a single Mo adatom on monolayer MoS2 under 3% of biaxial tension was studied in rev-vdW-DF2 (remark: the same calculation in r2SCAN+rVV10 missed its lab check on metal adatoms), where its adatom binding energy relative to the free atom (negative = bound) equals -3.405 eV.
Within r2SCAN+rVV10, a lone Cu adatom on the In-alloyed Co(0001) surface, with In in 25% of top-layer sites (remark: this method missed its lab check on metal adatoms; the added element's arrangement is assumed) is found to have an adatom binding energy relative to the free atom (negative = bound) of -3.396 eV.
Within DFT-PBEsol, Rh_1 on Ir(110) (remark: the same calculation in r2SCAN+rVV10 missed its lab check on metal adatoms) is found to have an adatom binding energy relative to the free atom (negative = bound) of -6.542 eV.
a single nickel adatom on the hydrogen-terminated (111) surface of silicon (one hydrogen atom per top-layer atom) was studied in r2SCAN+rVV10 (remark: this method missed its lab check on metal adatoms; the adatom is metastable, as it's lower once it enters or rearranges the surface; it lies within the top layers, so is no ordinary adatom), where its adatom binding energy relative to the free atom (negative = bound) equals -3.969 eV.
Within RPBE, a single Mo adatom on Cu(100) with a quarter monolayer of I (remark: the same calculation in r2SCAN+rVV10 missed its lab check on metal adatoms; the added element's arrangement is assumed) is found to have an adatom binding energy relative to the free atom (negative = bound) of -2.771 eV.
a single Al adatom on Al(111) with Ta in a quarter of its top layer was studied in RPBE (remark: the same calculation in r2SCAN+rVV10 missed its lab check on metal adatoms; the added element's arrangement is assumed), where its adatom binding energy relative to the free atom (negative = bound) equals -2.321 eV.
an isolated W adatom on a pseudomorphic Pd monolayer on Ru(0001) was studied in DFT-PBEsol (remark: the same calculation in r2SCAN+rVV10 missed its lab check on metal adatoms; functionals disagree on its spin; the added element's arrangement is assumed), where its adatom binding energy relative to the free atom (negative = bound) equals -4.809 eV.
Within RPBE, a Sb adatom on bare TiN(100) (remark: not checked against measurements; the program warned about an electronic state) is found to have an adatom binding energy relative to the free atom (negative = bound) of -1.850 eV.
one Cu atom adsorbed on the Mo(110) slab with an applied equibiaxial tensile strain of 3% was studied in r2SCAN+rVV10 (remark: this method missed its lab check on metal adatoms), where its adatom binding energy relative to the free atom (negative = bound) equals -3.769 eV.
an isolated Cu adatom on a pseudomorphic Pt monolayer on W(110) was studied in DFT-PBEsol (remark: the same calculation in r2SCAN+rVV10 missed its lab check on metal adatoms; the added element's arrangement is assumed), where its adatom binding energy relative to the free atom (negative = bound) equals -3.396 eV.
Within RPBE, a single Mo adatom on a pseudomorphic Mo bilayer on the Ta(110) surface (remark: the same calculation in r2SCAN+rVV10 missed its lab check on metal adatoms; the added element's arrangement is assumed) is found to have an adatom binding energy relative to the free atom (negative = bound) of -4.484 eV.
a single Cu adatom on bare WC(0001), ending in W was studied in r2SCAN+rVV10 (remark: this method missed its lab check on metal adatoms), where its adatom binding energy relative to the free atom (negative = bound) equals -3.822 eV.
Within rev-vdW-DF2, an isolated W adatom on a 1T-HfS2 monolayer (remark: the same calculation in r2SCAN+rVV10 missed its lab check on metal adatoms) is found to have an adatom binding energy relative to the free atom (negative = bound) of -5.107 eV.
Within rev-vdW-DF2, a single adatom of Cu on a one-layer-thick MoTe2 sheet (remark: the same calculation in r2SCAN+rVV10 missed its lab check on metal adatoms) is found to have an adatom binding energy relative to the free atom (negative = bound) of -1.355 eV.
W_1 on Rh(100) was studied in r2SCAN+rVV10 (remark: this method missed its lab check on metal adatoms; the adatom is metastable, as it's lower once it enters or rearranges the surface; the program warned about an electronic state), where its adatom binding energy relative to the free atom (negative = bound) equals -7.375 eV.
Within rev-vdW-DF2, a C adatom on bare MgO(100) (remark: not checked against measurements) is found to have an adatom binding energy relative to the free atom (negative = bound) of -2.721 eV.
a single W adatom on monolayer h-BN was studied in HSE06+D3(BJ)//r2SCAN+rVV10 (remark: the same calculation in r2SCAN+rVV10 missed its lab check on metal adatoms), where its adatom binding energy relative to the free atom (negative = bound) equals -0.442 eV.
a single Au adatom on bare α-Al2O3(0001) was studied in DFT-PBEsol (remark: the same calculation in r2SCAN+rVV10 missed its lab check on metal adatoms), where its adatom binding energy relative to the free atom (negative = bound) equals -1.010 eV.
Within r2SCAN+rVV10, a single Pt adatom on Pt(110)-(1×2), with missing rows (remark: this method missed its lab check on metal adatoms; the program warned about an electronic state; the slab's magnetism may be an artefact) is found to have an adatom binding energy relative to the free atom (negative = bound) of -5.687 eV.
Within RPBE, Cu_1 on Ni(111) (remark: the same calculation in r2SCAN+rVV10 missed its lab check on metal adatoms) is found to have an adatom binding energy relative to the free atom (negative = bound) of -2.529 eV.
a single O adatom on bare GaN(10-10) was studied in HSE06+D3(BJ)//r2SCAN+rVV10 (remark: not checked against measurements), where its adatom binding energy relative to the free atom (negative = bound) equals -3.124 eV.
Within HSE06+D3(BJ)//r2SCAN+rVV10, a single Cu adatom on 4H-SiC(0001), with one H on each top Si atom (remark: the same calculation in r2SCAN+rVV10 missed its lab check on metal adatoms) is found to have an adatom binding energy relative to the free atom (negative = bound) of -0.460 eV.